Relaxed structures from a DFT study of a Si vacancy near the interface of SiO2 on 4H-SiC(1-100)

They can include metastable forms and reference structures, such as a clean host or a free molecule. Learned potentials proposed many of the starting structures, and made any amorphous part.

A periodic cell (C80H4O69Si111), relaxed in r2SCAN:
264
Lattice="12.3112 0 0 0 10.0772 0 -0.1149 0.7693 25.09" pbc="T T T"
Si 7.638 5.164 0.197
Si 4.544 5.273 0.179
C 7.776 7.068 0.213
C 1.507 7.178 0.241
C 4.621 7.187 0.16
H 3.05 10.024 0.177
Si 1.496 5.288 0.319
Si 10.769 5.139 0.356
C 10.759 7.031 0.372
Si 6.112 2.687 1.142
Si 3.043 2.778 1.125
C 9.172 4.537 1.135
C 6.09 4.572 1.062
Si 3.072 7.758 1.135
Si 6.178 7.768 1.06
Si 0.003 2.647 1.164
Si 9.204 2.693 1.228
C 0.01 4.533 1.185
C 3.05 4.672 1.193
Si 9.232 7.754 1.2
Si 12.299 7.755 1.185
C 3.059 9.626 1.201
C 9.21 9.649 1.18
C 12.253 9.634 1.195
C 6.183 9.651 1.162
Si 1.516 0.19 2.046
Si 4.608 0.199 2.025
C 1.546 2.083 2.038
C 4.567 2.098 2.009
Si 7.682 0.185 2.089
Si 10.742 0.181 2.096
C 7.651 2.081 2.067
C 10.762 2.076 2.074
Si 6.125 5.212 2.885
Si 9.204 5.207 2.924
C -0.005 7.096 2.946
C 3.07 7.133 2.923
C 6.164 7.111 2.859
C 9.227 7.103 2.95
Si -0.004 5.196 2.962
Si 3.062 5.245 2.959
Si 1.531 2.702 3.827
Si 4.585 2.704 3.804
Si 7.67 2.699 3.827
Si 10.762 2.697 3.837
C 4.599 4.595 3.821
C 7.664 4.587 3.805
C 10.754 4.585 3.829
Si 1.531 7.741 3.831
Si 4.618 7.746 3.788
Si 7.682 7.729 3.81
Si 10.768 7.725 3.838
C 1.517 9.63 3.826
C 4.61 9.635 3.806
C 7.685 9.617 3.844
C 1.535 4.591 3.868
C 10.754 9.614 3.852
Si -0.015 0.178 4.726
Si 3.063 0.18 4.705
Si 6.14 0.18 4.704
Si 9.221 0.174 4.73
C -0.014 2.077 4.717
C 3.061 2.077 4.711
C 6.13 2.073 4.687
C 9.219 2.071 4.713
Si 4.602 5.219 5.604
Si 7.681 5.218 5.587
Si 10.769 5.217 5.613
C 1.529 7.112 5.616
C 4.611 7.116 5.578
C 7.685 7.11 5.585
C 10.766 7.107 5.609
Si 1.534 5.218 5.655
Si -0.02 2.701 6.494
Si 3.057 2.7 6.489
Si 6.143 2.693 6.454
Si 9.229 2.696 6.485
C -0.01 4.589 6.544
C 6.136 4.579 6.466
C 9.23 4.584 6.477
Si -0.017 7.73 6.508
Si 3.071 7.733 6.492
Si 6.15 7.738 6.466
Si 9.225 7.734 6.486
C -0.018 9.62 6.499
C 3.06 9.625 6.485
C 6.145 9.625 6.475
C 9.229 9.621 6.497
C 3.083 4.588 6.56
C 4.609 2.08 7.331
C 7.684 2.066 7.339
C 1.504 2.076 7.365
C 10.762 2.079 7.4
Si 4.606 10.244 7.359
Si 1.515 10.256 7.379
Si 7.687 10.252 7.361
Si 10.763 10.257 7.395
Si 6.159 5.22 8.23
C 6.17 7.101 8.228
Si 9.24 5.216 8.252
C -0.031 7.103 8.292
C 3.064 7.104 8.279
C 9.226 7.108 8.26
Si -0.006 5.214 8.354
Si 3.083 5.219 8.379
Si 1.496 2.689 9.141
Si 4.616 2.714 9.084
Si 7.68 2.687 9.103
C 7.687 4.574 9.061
Si 4.64 7.666 9.134
Si 7.692 7.74 9.139
C 4.614 9.556 9.116
C 7.695 9.62 9.132
Si 10.759 2.704 9.193
C 10.741 4.593 9.232
Si 1.508 7.724 9.158
Si 10.738 7.736 9.184
C 1.501 9.612 9.152
C 10.762 9.626 9.172
C 1.543 4.575 9.287
C 4.685 4.653 9.32
C 3.071 1.988 9.844
C 6.12 2.028 9.913
C 9.201 2.074 10.025
Si 3.078 10.181 9.978
Si 6.134 10.226 9.973
Si 9.223 10.267 10.042
C -0.013 2.086 10.117
Si -0.022 10.259 10.083
Si 7.643 5.231 10.78
C 4.959 5.264 10.761
C 4.71 6.841 10.904
C 1.5 7.113 10.922
C 7.693 7.115 10.917
Si 10.685 5.246 11.042
C 10.704 7.139 10.992
Si 1.507 5.209 11.162
Si 3.038 2.649 11.509
Si 6.02 2.684 11.624
C 6.082 4.587 11.639
Si 3.12 7.613 11.723
C 3.1 9.505 11.745
C 6.119 9.616 11.733
Si 9.178 2.685 11.802
C 9.06 4.56 11.776
Si -0.039 7.749 11.809
Si 6.175 7.725 11.818
C 9.205 9.691 11.829
Si -0.046 2.736 11.94
Si 9.172 7.813 11.867
C -0.034 9.611 11.876
C 12.178 4.625 12.002
C 4.494 2.065 12.513
C 1.605 2.028 12.614
C 7.537 2.136 12.572
Si 1.578 10.172 12.643
Si 4.586 10.248 12.612
Si 7.615 10.329 12.641
C 10.701 2.067 12.729
Si 10.743 10.275 12.796
O 8.538 4.996 13.106
O 3.2 6.951 13.22
Si 2.669 5.406 13.287
O 12.191 7.104 13.317
Si 6.972 4.506 13.41
O 6.398 7.474 13.453
O 8.98 7.576 13.505
Si -0.038 5.512 13.682
H 10.645 2.46 13.754
O 7.168 2.893 13.787
O 2.101 2.431 13.93
O 3.832 4.438 13.882
Si 3.723 2.809 13.999
H 4.611 9.841 14.034
O 1.722 9.679 14.178
O 7.586 9.737 14.163
O 1.429 5.257 14.331
Si 7.657 8.109 14.318
O 10.793 9.799 14.368
O 6.378 5.102 14.753
O 11.238 5.17 14.872
O 4.274 2.281 15.394
Si 1.756 8.995 15.638
O 2.798 7.746 15.735
O 7.639 7.849 15.911
Si 11.172 9.406 15.9
O 0.231 8.528 15.961
Si 6.109 5.19 16.338
Si 11.318 4.724 16.427
O 11.006 3.134 16.471
O 5.121 6.464 16.504
O 9.95 8.669 16.641
O 2.28 10.124 16.695
O 11.502 0.638 16.772
Si 3.996 7.56 16.825
Si 4.209 2.92 16.874
O 2.948 3.918 17.035
O 5.492 3.866 17.037
O 7.559 5.241 16.992
O 0.459 4.961 17.138
O 4.627 9.066 17.059
Si 8.473 8.364 17.239
O 10.195 5.502 17.262
Si 11.703 2.051 17.453
O 0.947 2.443 17.674
Si 3.584 10.19 17.669
O 4.165 1.617 17.837
Si 1.542 3.949 17.812
Si 8.761 5.538 17.996
O 7.757 9.658 17.962
O 3.253 7.152 18.212
O 8.55 7.137 18.335
O 11.05 2.15 18.919
O 8.733 4.369 19.133
O 3.197 9.653 19.153
O 1.837 4.322 19.357
Si 3.334 8.076 19.543
Si 8.007 10.208 19.503
O 9.583 9.8 19.618
O 7.863 1.783 19.8
O 4.807 7.82 20.147
Si 8.512 3.255 20.32
O 11.692 8.187 20.354
Si 11.275 2.191 20.522
O 2.081 7.683 20.458
O 7.017 9.313 20.481
Si 10.664 9.398 20.749
Si 1.223 4.352 20.854
O 0.196 3.111 21.005
O 0.423 5.762 21.024
O 11.514 0.675 21.055
O 9.895 2.838 21.06
Si 0.619 7.373 21.061
Si 6.107 8.07 21.07
O 6.919 6.667 21.233
O 7.761 4.172 21.466
O 2.445 4.152 21.937
O 9.67 8.988 21.949
Si 7.788 5.649 22.168
O 9.231 6.431 22.344
O 5.501 8.331 22.54
O 0.627 7.892 22.579
Si 9.377 7.894 23.069
O 2.947 8.959 23.117
Si 2.751 4.506 23.488
Si 1.417 8.786 23.648
Si 4.484 8.923 23.621
O 7.31 5.477 23.722
O 0.782 10.301 23.686
O 4.976 10.49 23.742
O 4.103 5.416 23.757
O 7.659 0.898 23.86
O 10.509 0.869 23.891
O 1.467 5.418 23.909
O 8.004 8.243 23.911
H 10.714 5.488 24.037
O 10.659 8.12 24.043
Si 11.998 1.035 24.567
Si 6.183 1.113 24.557
Si 9.084 1.202 24.602
O 2.869 3.259 24.566
O -0.075 2.654 24.771
O 5.97 2.723 24.75
O 9.095 2.825 24.815

A periodic cell (C80H4O69Si111), relaxed in r2SCAN:
264
Lattice="12.3112 0 0 0 10.0772 0 -0.1149 0.7693 25.09" pbc="T T T"
Si 7.626 5.152 0.182
Si 4.531 5.261 0.174
C 7.763 7.057 0.207
C 1.49 7.164 0.245
C 4.607 7.175 0.158
H 3.034 10.007 0.179
Si 1.479 5.273 0.314
Si 10.748 5.127 0.351
C 10.743 7.019 0.38
C 6.079 4.559 1.049
Si 6.097 2.675 1.136
Si 3.026 2.762 1.117
C 9.152 4.525 1.131
Si 3.057 7.741 1.136
Si 6.165 7.755 1.057
Si 12.292 2.632 1.157
Si 9.183 2.68 1.227
C 12.298 4.518 1.174
C 3.035 4.656 1.182
Si 9.214 7.742 1.205
Si 12.282 7.741 1.193
C 3.042 9.609 1.203
C 6.168 9.638 1.162
C 9.191 9.637 1.183
C 12.232 9.62 1.197
Si 1.497 0.172 2.045
Si 4.592 0.182 2.024
C 1.524 2.065 2.023
C 4.551 2.08 1.998
Si 7.664 0.173 2.093
Si 10.722 0.169 2.1
C 7.633 2.07 2.069
C 10.741 2.064 2.075
Si 3.044 5.226 2.947
Si 6.112 5.197 2.873
Si 9.18 5.195 2.921
C 3.055 7.114 2.924
C 6.151 7.096 2.856
Si 12.28 5.18 2.95
C 9.208 7.091 2.955
C 12.287 7.081 2.953
Si 1.506 2.68 3.807
Si 4.566 2.683 3.791
Si 7.648 2.69 3.829
Si 10.738 2.686 3.838
C 1.508 4.571 3.838
C 4.588 4.574 3.797
C 7.643 4.577 3.808
C 10.725 4.574 3.824
Si 1.516 7.721 3.836
Si 4.606 7.727 3.787
Si 7.664 7.719 3.817
Si 10.748 7.714 3.845
C 1.495 9.607 3.825
C 4.596 9.614 3.806
C 7.666 9.607 3.85
C 10.732 9.604 3.858
Si 6.12 0.168 4.711
Si 9.2 0.169 4.738
Si 12.277 0.163 4.726
C 3.033 2.036 4.676
C 6.108 2.063 4.687
C 9.195 2.067 4.721
C 12.276 2.061 4.711
Si 3.045 10.218 4.702
Si 1.503 5.198 5.616
Si 4.586 5.197 5.573
Si 7.656 5.213 5.596
Si 10.734 5.21 5.606
C 1.516 7.089 5.623
C 4.606 7.092 5.576
C 7.668 7.102 5.599
C 10.746 7.101 5.62
Si 3.026 2.658 6.435
Si 6.107 2.681 6.457
Si 9.198 2.698 6.497
Si 12.269 2.686 6.487
C 3.053 4.544 6.451
C 6.104 4.572 6.476
C 9.197 4.588 6.498
C 12.267 4.575 6.505
Si -0.027 7.722 6.513
Si 3.075 7.672 6.511
Si 6.134 7.731 6.48
Si 9.207 7.737 6.5
C 3.042 9.574 6.492
C 6.128 9.613 6.484
C 9.206 9.625 6.509
C 12.274 9.61 6.502
C 4.565 2.024 7.283
C 1.488 2.051 7.357
C 7.648 2.081 7.355
C 10.738 2.08 7.401
Si 1.504 10.229 7.379
Si 4.578 10.211 7.364
Si 7.663 10.265 7.374
Si 10.746 10.258 7.4
Si 6.145 5.262 8.238
Si 3.126 4.987 8.282
Si 9.2 5.24 8.277
Si 12.267 5.212 8.29
C 3.116 6.982 8.307
C -0.026 7.102 8.3
C 6.169 7.128 8.263
C 9.215 7.133 8.284
Si 4.421 2.779 8.969
Si 1.458 2.667 9.135
Si 7.62 2.732 9.119
C 7.639 4.613 9.119
C 4.583 9.562 9.145
Si 10.73 2.716 9.19
C 1.49 4.551 9.157
C 10.722 4.609 9.22
Si 4.636 7.641 9.201
Si 1.547 7.693 9.159
Si 7.686 7.785 9.169
Si 10.742 7.753 9.196
C 1.506 9.591 9.154
C 10.748 9.64 9.182
C 7.662 9.673 9.155
C 3.012 2.01 9.918
C 6.005 2.177 9.909
C 9.161 2.106 10.025
Si 3.053 10.2 10.015
Si 6.085 10.31 9.983
C -0.04 2.083 10.108
Si -0.024 10.258 10.086
Si 9.207 10.301 10.05
Si 7.603 5.294 10.849
Si 1.592 5.26 10.896
C 1.55 7.137 10.946
Si 10.733 5.28 11.023
C 7.697 7.179 10.951
C 10.731 7.174 11.011
C 4.711 6.946 11.055
C 4.745 5.408 11.329
Si 3.108 2.761 11.574
C 3.303 4.702 11.637
Si 6.004 2.776 11.671
Si 9.194 2.733 11.794
C 9.09 4.609 11.776
C 6.056 4.694 11.83
Si 3.139 7.693 11.81
Si -0.002 7.777 11.825
C 3.096 9.563 11.799
C 6.132 9.705 11.751
C 9.221 9.736 11.841
Si 0.001 2.777 11.914
C 0.014 4.665 11.905
Si 6.192 7.821 11.861
Si 9.194 7.855 11.89
C -0.005 9.646 11.894
C 1.659 2.115 12.62
C 4.524 2.107 12.588
C 7.557 2.197 12.587
C 10.736 2.129 12.71
Si 1.594 10.259 12.675
Si 4.6 10.3 12.652
Si 7.635 10.386 12.657
Si 10.767 10.329 12.79
O 8.645 5.003 13.142
O 3.276 6.973 13.289
O -0.021 7.107 13.323
Si 3.082 5.364 13.422
Si 7.094 4.53 13.528
O 6.417 7.541 13.489
O 9.003 7.618 13.527
Si 0.141 5.504 13.596
H 10.675 2.517 13.737
O 7.238 2.905 13.845
O 2.142 2.54 13.947
Si 3.784 2.785 14.124
O 1.634 5.207 14.125
H 4.637 9.851 14.059
O 1.737 9.788 14.221
O 7.618 9.786 14.18
O 4.061 4.41 14.309
Si 7.685 8.156 14.351
O 10.82 9.869 14.364
O 11.44 5.086 14.785
O 6.658 5.179 14.905
O 4.216 2.099 15.496
O 2.798 7.795 15.746
Si 1.768 9.053 15.659
O 7.667 7.868 15.941
O 0.246 8.555 15.941
Si 11.198 9.446 15.887
Si 11.34 4.708 16.355
Si 6.103 5.208 16.417
O 11.019 3.124 16.461
O 5.069 6.456 16.475
O 9.973 8.71 16.609
O 11.537 0.647 16.795
Si 3.982 7.577 16.843
O 2.276 10.145 16.758
Si 4.195 2.874 16.92
O 5.483 3.823 16.975
O 10.108 5.482 17.042
O 2.949 3.898 17.062
O 0.445 4.967 17.139
O 4.621 9.074 17.114
O 7.402 5.322 17.324
Si 8.527 8.386 17.254
Si 11.705 2.063 17.473
O 0.941 2.461 17.716
Si 3.578 10.195 17.738
Si 1.537 3.965 17.827
O 4.159 1.62 17.951
Si 8.813 5.565 18.016
O 7.786 9.667 17.971
O 3.239 7.147 18.224
O 8.713 7.176 18.353
O 11.037 2.152 18.934
O 8.933 4.389 19.148
O 3.174 9.633 19.207
O 1.831 4.364 19.363
Si 8.027 10.229 19.508
Si 3.33 8.053 19.568
O 9.599 9.813 19.631
O 7.903 1.813 19.78
O 4.819 7.812 20.144
Si 8.58 3.272 20.311
O 11.7 8.174 20.349
Si 11.292 2.175 20.535
O 2.09 7.632 20.488
O 7.02 9.341 20.481
Si 10.68 9.39 20.752
Si 1.221 4.354 20.86
O 0.219 3.093 21
O 0.396 5.746 21.049
O 11.546 0.657 21.056
O 9.92 2.811 21.105
Si 0.612 7.354 21.072
Si 6.115 8.088 21.067
O 6.94 6.694 21.228
O 7.788 4.199 21.419
O 2.449 4.152 21.932
O 9.684 8.987 21.953
Si 7.803 5.662 22.152
O 9.246 6.435 22.343
O 5.495 8.338 22.535
O 0.608 7.887 22.585
Si 9.382 7.896 23.072
O 2.932 8.944 23.119
Si 2.744 4.498 23.485
Si 4.47 8.914 23.62
O 7.313 5.47 23.702
Si 1.402 8.776 23.654
O 0.769 10.291 23.692
O 4.954 10.482 23.746
O 4.095 5.407 23.752
O 7.641 0.882 23.86
O 10.489 0.852 23.893
O 1.456 5.407 23.902
O 8.003 8.237 23.908
H 10.686 5.483 24.03
O 10.657 8.12 24.055
Si 11.978 1.02 24.568
Si 6.167 1.101 24.557
Si 9.065 1.188 24.603
O 2.856 3.246 24.557
O 5.96 2.712 24.745
O -0.102 2.639 24.765
O 9.076 2.811 24.815

A periodic cell (C80H4O69Si111, charge +1, net moment 1 μB), relaxed in r2SCAN:
264
Lattice="12.3112 0 0 0 10.0772 0 -0.1149 0.7693 25.09" pbc="T T T"
Si 7.629 5.156 0.173
Si 4.533 5.265 0.162
C 7.766 7.06 0.202
C 1.493 7.168 0.237
C 4.61 7.178 0.151
H 3.038 10.013 0.171
Si 10.753 5.131 0.341
Si 1.482 5.279 0.303
C 10.746 7.022 0.373
C 6.081 4.562 1.044
Si 6.168 7.759 1.044
Si 6.102 2.679 1.127
Si 3.03 2.768 1.107
C 9.157 4.528 1.124
Si 3.06 7.747 1.121
Si 12.297 2.638 1.152
Si 9.19 2.684 1.219
C 12.303 4.523 1.17
C 3.038 4.661 1.175
Si 9.218 7.746 1.196
Si 12.286 7.747 1.18
C 3.046 9.614 1.196
C 6.172 9.642 1.156
C 9.197 9.64 1.177
C 12.237 9.625 1.192
Si 1.501 0.179 2.034
Si 4.598 0.187 2.011
C 1.531 2.072 2.023
C 4.555 2.085 1.994
Si 7.669 0.175 2.082
Si 10.727 0.173 2.091
C 7.638 2.072 2.063
C 10.746 2.068 2.072
Si 3.046 5.234 2.932
Si 6.116 5.201 2.858
Si 9.186 5.198 2.908
Si 12.282 5.187 2.94
C 3.057 7.121 2.916
C 6.153 7.1 2.85
C 12.289 7.087 2.946
C 9.211 7.094 2.952
Si 1.512 2.687 3.802
Si 4.573 2.687 3.78
Si 7.657 2.688 3.817
Si 10.744 2.689 3.83
C 1.513 4.578 3.833
C 4.589 4.578 3.787
C 7.647 4.577 3.797
C 10.73 4.578 3.821
Si 1.517 7.731 3.819
Si 4.607 7.734 3.769
Si 7.667 7.72 3.806
Si 10.751 7.719 3.836
C 1.502 9.617 3.821
C 4.599 9.62 3.8
C 7.672 9.607 3.846
C 10.739 9.608 3.854
Si 3.051 0.157 4.69
Si 6.126 0.162 4.699
Si 9.206 0.168 4.731
Si 12.282 0.17 4.719
C 3.045 2.053 4.684
C 6.115 2.056 4.678
C 9.202 2.067 4.718
C 12.284 2.068 4.71
Si 4.588 5.207 5.546
Si 1.495 5.211 5.598
Si 7.669 5.213 5.571
Si 10.737 5.214 5.598
C 1.516 7.102 5.614
C 4.601 7.099 5.565
C 7.666 7.101 5.596
C 10.748 7.104 5.618
Si 3.033 2.668 6.441
Si 6.131 2.668 6.434
C 6.109 4.559 6.44
Si 9.209 2.693 6.489
Si 12.275 2.693 6.481
C 3.057 4.56 6.457
C 9.198 4.585 6.492
C 12.272 4.584 6.506
Si -0.028 7.732 6.506
Si 3.069 7.712 6.479
Si 6.127 7.721 6.469
Si 9.208 7.735 6.494
C -0.029 9.619 6.501
C 3.048 9.601 6.484
C 6.133 9.606 6.486
C 9.213 9.622 6.507
C 4.586 2.039 7.293
C 1.5 2.066 7.357
C 7.66 2.07 7.354
C 10.749 2.082 7.4
Si 1.508 10.246 7.375
Si 4.589 10.203 7.363
Si 7.672 10.251 7.372
Si 10.752 10.259 7.398
Si 3.038 5.176 8.209
Si 6.147 5.204 8.168
Si 9.198 5.232 8.267
Si 12.269 5.226 8.286
C -0.029 7.116 8.301
C 3.086 7.06 8.286
C 6.13 7.073 8.26
C 9.206 7.122 8.281
Si 4.579 2.661 9.01
Si 1.487 2.687 9.127
Si 7.659 2.703 9.121
C 7.609 4.589 9.114
Si 10.75 2.713 9.189
C 1.53 4.575 9.16
C 10.725 4.608 9.221
Si 4.625 7.636 9.214
Si 1.524 7.734 9.17
Si 7.675 7.749 9.173
Si 10.734 7.753 9.199
C 1.516 9.627 9.159
C 4.598 9.56 9.152
C 7.669 9.64 9.15
C 10.757 9.641 9.182
C 3.07 2.078 9.909
C 6.08 2.117 9.95
C 9.187 2.093 10.028
Si 3.073 10.22 10.021
Si 6.115 10.263 10.006
C -0.01 2.101 10.107
Si -0.019 10.273 10.092
Si 9.216 10.283 10.055
Si 1.587 5.272 10.925
Si 7.575 5.279 10.859
C 1.541 7.151 10.945
Si 10.724 5.279 11.03
C 7.681 7.162 10.954
C 10.721 7.172 11.011
C 4.684 6.933 11.06
C 4.689 5.393 11.427
Si 3.108 2.78 11.604
Si 6.015 2.758 11.709
C 3.26 4.708 11.717
Si 9.197 2.721 11.802
C 9.076 4.596 11.77
C 6.044 4.669 11.847
Si 3.124 7.701 11.822
Si -0.015 7.783 11.829
C 3.095 9.579 11.799
C 6.13 9.685 11.77
C 9.219 9.726 11.845
Si 0.004 2.783 11.921
C 0.008 4.672 11.913
Si 6.18 7.8 11.878
Si 9.184 7.845 11.897
C -0.007 9.651 11.893
C 1.654 2.114 12.622
C 4.524 2.109 12.606
C 7.567 2.18 12.608
C 10.74 2.126 12.711
Si 1.589 10.261 12.688
Si 4.599 10.299 12.67
Si 7.639 10.369 12.674
Si 10.765 10.325 12.798
O 8.636 4.995 13.134
O 3.246 6.99 13.303
O -0.039 7.113 13.323
Si 7.096 4.512 13.55
Si 3.048 5.38 13.48
O 6.407 7.519 13.499
O 8.991 7.601 13.527
Si 0.117 5.513 13.618
H 10.68 2.515 13.739
O 2.138 2.556 13.94
O 7.258 2.888 13.867
Si 3.779 2.798 14.148
H 4.632 9.842 14.073
O 1.601 5.228 14.176
O 1.741 9.783 14.225
O 7.614 9.765 14.191
O 4.043 4.423 14.346
Si 7.678 8.134 14.367
O 10.816 9.86 14.364
O 11.4 5.085 14.782
O 6.656 5.165 14.918
O 4.209 2.095 15.507
Si 1.764 9.048 15.671
O 2.794 7.791 15.753
O 0.241 8.551 15.936
Si 11.191 9.439 15.894
O 7.662 7.848 15.952
Si 11.32 4.702 16.359
Si 6.095 5.204 16.434
O 11.005 3.117 16.457
O 5.063 6.453 16.472
O 9.965 8.699 16.604
O 11.528 0.644 16.792
O 2.27 10.143 16.765
Si 4.186 2.87 16.937
Si 3.979 7.573 16.853
O 5.473 3.818 16.985
O 10.093 5.478 17.046
O 2.938 3.893 17.063
O 0.432 4.964 17.127
O 4.614 9.072 17.12
O 7.391 5.322 17.34
Si 8.524 8.379 17.264
Si 11.693 2.06 17.474
O 0.929 2.46 17.711
Si 1.523 3.964 17.824
Si 3.57 10.189 17.75
O 4.148 1.615 17.963
Si 8.805 5.561 18.03
O 7.78 9.663 17.968
O 3.236 7.138 18.229
O 8.71 7.173 18.365
O 11.026 2.149 18.934
O 8.93 4.384 19.157
O 3.163 9.623 19.215
O 1.815 4.369 19.358
Si 8.024 10.226 19.506
Si 3.325 8.042 19.575
O 9.597 9.806 19.622
O 7.901 1.808 19.781
O 4.816 7.806 20.147
Si 8.578 3.264 20.316
O 11.695 8.166 20.345
Si 11.288 2.168 20.534
O 2.087 7.616 20.494
O 7.019 9.336 20.477
Si 10.678 9.385 20.744
Si 1.211 4.35 20.857
O 0.217 3.085 20.999
O 11.545 0.65 21.051
O 9.916 2.802 21.111
O 0.385 5.739 21.058
Si 0.605 7.346 21.071
Si 6.117 8.083 21.061
O 6.943 6.69 21.224
O 7.786 4.191 21.426
O 2.446 4.148 21.925
O 9.681 8.987 21.947
Si 7.803 5.657 22.147
O 9.245 6.431 22.348
O 5.503 8.336 22.534
O 0.602 7.889 22.583
Si 9.38 7.896 23.064
O 2.935 8.944 23.112
Si 2.745 4.497 23.473
Si 1.404 8.779 23.641
Si 4.474 8.916 23.607
O 4.096 5.407 23.746
O 7.309 5.47 23.7
O 0.778 10.297 23.689
O 4.955 10.485 23.742
O 7.646 0.886 23.854
O 10.496 0.856 23.888
O 1.458 5.406 23.897
O 8.005 8.243 23.907
H 10.695 5.48 24.022
O 10.655 8.124 24.05
Si 6.17 1.105 24.545
Si 11.985 1.025 24.558
Si 9.071 1.192 24.592
O 2.86 3.248 24.553
O 5.963 2.715 24.74
O -0.094 2.645 24.764
O 9.082 2.814 24.81
